DFT results

Compound & Symmetry & System & Functional & Remark & Electron affinity (EA) [eV] \\
\hline
Ge2SiC & P3m1 & (11-20) surface, 3.5 Å film & DFT-PBE & - & 4.5 \\
Ag₂AlGaAs₂I₂ & No. 5 & (100) facet, thickness t = 15.3 Å & DFT-PBEsol & - & 4.3 \\
Ga3Al2P5 & R3m & (11-20) surface, 3.9 Å film & DFT-PBE & - & 3.7 \\
ZrSi3O8 & Cmmm & (100) surface, 9.1 Å film & DFT-PBEsol & - & 4.9 \\
AlOCl & No. 59 & isolated sheet, number of layers: 1 & PBE+D3(BJ) & - & 1.9 \\
Al₅PAs₃Sb & No. 44 & (010) facet, thickness t = 8.2 Å & PBE+D3(BJ) & - & 4.1 \\
As2S3 & P-1 & sheet, 2 layers & PBEsol+D3(BJ) & - & 3.4 \\
SnPtS₄ & No. 10 & isolated sheet, 2 ML & hybrid DFT (HSE06) & - & 4.6 \\
MgTe₃ & No. 113 & (100) facet, thickness t = 15.5 Å & DFT (r2SCAN) & doubtful: the cells may differ in a second way, such as a distortion that only some of them made, so their differences needn't come from the stated change & 5.2 \\
ZrSiO₄ & No. 141 & (110) facet, thickness t = 9.4 Å & PBE0@PBE & - & 2.4 \\
AlBN2 & Cm & (010) surface, 6.7 Å film & DFT-PBEsol & - & 3.1 \\
YSc2InN4 & I4/mmm & (100) surface, 7.0 Å film & RPBE & - & 2.3 \\
Bi₂STe₂ & - & isolated sheet & DFT-PBEsol & - & 4.6 \\
MgBe₃O₄ & No. 8 & (010) facet, thickness t = 5.7 Å & PW91 & - & 2.0 \\
Cd₂SSe & No. 31 & (100) facet, thickness t = 4.2 Å & HSE06@PBE & - & 3.6 \\
WSSe & No. 164 & isolated sheet, 4 ML & HSE06@PBE & - & 4.6 \\
Zn₂PI & No. 160 & isolated sheet, 2 ML & DFT (LDA) & doubtful & 3.8 \\
Ba₃GaN₃ & No. 176 & (0001) facet, thickness t = 14.2 Å & LAK & - & 2.2 \\
InGaPSb & No. 160 & (11-20) facet, thickness t = 6.4 Å & DFT (LDA) & - & 4.8 \\
Al₂PAs & No. 8 & (010) facet, thickness t = 11.9 Å & PBE0@PBE & - & 3.8 \\
BiSb₃Te₆ & - & isolated sheet & LAK & - & 4.0 \\
WMoTe₄ & No. 59 & isolated sheet, 2 ML & HSE06@PBE & - & 3.4 \\
Sr₂ZrTiO₆ & No. 87 & (100) facet, thickness t = 5.6 Å & DFT-PBEsol & - & 1.8 \\
Li₂ClI & No. 166 & (11-20) facet, thickness t = 4.0 Å & RPBE & - & 1.4 \\